{"formula": "InGaZnO4 (amorphous, low density, 4.75 g/cm³)", "case": "In atom (bonded to 5 O at 2.03 to 2.30 Å), no defects, quench #8", "xc": "LAK on r²SCAN geometries", "remark": "such values missed their lab check, which had only other elements; a learned potential made the glass", "quadrupole coupling C_Q of ¹¹⁵In [MHz]": -175}